Simulation summary

alpha-Al2O3 (space group R-3c), W interstitial defect (W_i), charge +2, spin 1, about S6 symmetry, nucleus: O with 4 Al at 1.86 to 1.97 Å, 4.26 Å from the atom with the most spin, mean of 6 alike by r2SCAN on HSE06 geometries => ¹⁷O C_Q 2.11 MHz, atomic spin population (Voronoi partitioning) 0.002 electrons
monoclinic ZrO2 (space group P2_1/c), substitutional Os on the Zr site (Os_Zr), charge +2, spin 1, about C1 symmetry, nucleus: O with 1 Os at 1.98 Å and 2 Zr at 2.13 Å, 1.98 Å from the atom with the most spin by r2SCAN on HSE06 geometries => ¹⁷O C_Q -5.38 MHz, atomic spin population (Voronoi partitioning) 0.058 electrons
hexagonal La2O3, substitutional Mn on the La site (Mn_La), charge 0, spin 2, about C1 symmetry, nucleus: O with 1 Mn at 1.93 Å and 4 La at 2.72 to 2.89 Å, 1.93 Å from the atom with the most spin by r2SCAN on HSE06 geometries => ¹⁷O C_Q -3.42 MHz, atomic spin population (Voronoi partitioning) 0.040 electrons
zircon-type HfSiO4, defect pair of substitutional La on the Hf site and a H interstitial defect (La_Hf–H_i), charge +2, spin 1, about C1 symmetry, nucleus: O with 1 Si at 1.66 Å and 2 Hf at 2.20 to 2.31 Å, 7.76 Å from the atom with the most spin by DD-PBE0 on HSE06 geometries (remark: the defect's images may have set the spin's place; the sign means little, as η is near 1) => ¹⁷O C_Q -4.76 MHz
ordered Hf0.5Zr0.5O2 (space group Pc), defect pair of substitutional F on the O site and substitutional W on the Hf site (F_O–W_Hf), polar orthorhombic phase, Hf and Zr in alternate (001) planes, charge +1, spin 1, on the O site with 2 Hf and 1 Zr at a mean 2.11 Å, about C1 symmetry, nucleus: O with 1 W at 2.07 Å, 2 Zr at 2.15 to 2.28 Å and 1 Hf at 2.23 Å, 2.07 Å from the atom with the most spin by HSE06 hybrid DFT (remark: the sign means little, as η is near 1) => ¹⁷O C_Q -1.58 MHz, electric field gradient asymmetry parameter 0.97
α-quartz GeO2 (space group P3121), Al on Ge's site, charge +1, spin 1, about C2 symmetry, nucleus: O with 1 Al at 1.68 Å and 1 Ge at 1.72 Å, 2.72 Å from the atom with the most spin, mean of 2 alike by r2SCAN on HSE06 geometries => ¹⁷O C_Q -4.77 MHz, atomic spin population (Voronoi partitioning) 0.127 electrons
monoclinic HfO2, defect pair of substitutional C on the O site and substitutional Mg on the Hf site (C_O–Mg_Hf), charge +1, spin 1/2, on the O site with 3 Hf at a mean 2.08 Å, about C1 symmetry, nucleus: O with 1 C at 1.43 Å, 2 Hf at 2.19 to 2.21 Å and 1 Mg at 2.46 Å, 1.43 Å from the atom with the most spin by r2SCAN on HSE06 geometries => ¹⁷O C_Q -7.23 MHz, atomic spin population (Voronoi partitioning) 0.096 electrons
zircon-type ZrSiO4, defect pair of the O vacancy and a H interstitial defect (V_O–H_i), charge 0, spin 1/2, about Cs symmetry, nucleus: O with 1 Si at 1.63 Å and 2 Zr at 2.18 to 2.20 Å, 2.18 Å from the atom with the most spin by DD-PBE0 on HSE06 geometries (remark: this charge is never the stable one; the sign means little, as η is near 1) => ¹⁷O C_Q 2.91 MHz
α-quartz SiO2 (space group P3221), Sn on Si's site next to interstitial Cu, charge 0, spin 1/2, about C1 symmetry, nucleus: O with 1 Si at 1.61 Å, 1 Cu at 1.97 Å and 1 Sn at 2.10 Å, 2.1 Å from the atom with the most spin by DD-PBE0 on HSE06 geometries (remark: this charge is never the stable one; the sign means little, as η is near 1) => ¹⁷O C_Q -4.34 MHz
4H-SiC (space group P6_3mc), defect pair of substitutional Mg on the Si site and an O interstitial defect (Mg_Si–O_i), 4H polytype, charge +1, spin 1/2, on the quasi-cubic site of Si, about C1 symmetry, nucleus: O with 1 C at 1.31 Å, 1 Si at 1.70 Å and 1 Mg at 1.99 Å, part of the defect, 2.96 Å from the atom with the most spin by HSE06 hybrid DFT => ¹⁷O C_Q 9.58 MHz, electric field gradient asymmetry parameter 0.44, atomic spin population (Voronoi partitioning) 0.001 electrons, spin-up minus spin-down p occupation in the atom's PAW sphere 0.001 electrons
rutile SnO2 (space group P4_2/mnm), defect pair of substitutional Sb on the Sn site and substitutional Zn on the Sn site (Sb_Sn–Zn_Sn), charge +1, spin 1, about C1 symmetry, nucleus: O with 2 Sn at 2.17 to 2.18 Å and 1 Zn at 2.22 Å, 2.9 Å from the atom with the most spin by r2SCAN on HSE06 geometries => ¹⁷O C_Q -11.0 MHz, atomic spin population (Voronoi partitioning) 0.791 electrons
rutile TiO2, substitutional Os on the Ti site (Os_Ti), charge +3, spin 1/2, about D2h symmetry, nucleus: O with 3 Ti at 1.93 to 2.00 Å, 3.5 Å from the atom with the most spin, mean of 4 alike by HSE06 hybrid DFT (remark: the sign means little, as η is near 1) => ¹⁷O C_Q 1.52 MHz, electric field gradient asymmetry parameter 0.96
cubic Y2O3, defect pair of substitutional F on the O site and a H interstitial defect (F_O–H_i), charge -1, spin 1/2, about C1 symmetry, nucleus: O with 4 Y at 2.22 to 2.28 Å, 4.02 Å from the atom with the most spin by r2SCAN on HSE06 geometries => ¹⁷O C_Q -0.88 MHz, atomic spin population (Voronoi partitioning) 0.064 electrons
rock-salt MgO, defect pair of substitutional B on the Mg site and substitutional Ti on the Mg site (B_Mg–Ti_Mg), charge +1, spin 1, about C1 symmetry, nucleus: O with 1 B at 1.39 Å, 3 Mg at 2.11 to 2.26 Å and 1 Ti at 2.25 Å, 2.25 Å from the atom with the most spin by r2SCAN on HSE06 geometries => ¹⁷O C_Q -3.73 MHz, atomic spin population (Voronoi partitioning) 0.055 electrons
tetragonal SrTiO3 (space group I4/mcm), Re on Ti's site, charge +2, spin 1/2, about C1 symmetry, nucleus: O with 1 Re at 1.84 Å, 1 Ti at 2.18 Å and 2 Sr at 2.75 Å, 1.84 Å from the atom with the most spin by r2SCAN on HSE06 geometries (remark: some of the distortion may be the host's own) => ¹⁷O C_Q -0.63 MHz, atomic spin population (Voronoi partitioning) -0.016 electrons
monoclinic Ga2O3, defect pair of substitutional Li on the Ga site and the O vacancy (Li_Ga–V_O), charge +2, spin 1, on the Ga site with 4 O at a mean 1.84 Å and the O site with 3 Ga at a mean 1.91 Å, about Cs symmetry, nucleus: O with 3 Ga at 1.86 to 2.02 Å, 2.5 Å from the atom with the most spin, mean of 2 alike by r2SCAN on HSE06 geometries => ¹⁷O C_Q 2.06 MHz, atomic spin population (Voronoi partitioning) 0.187 electrons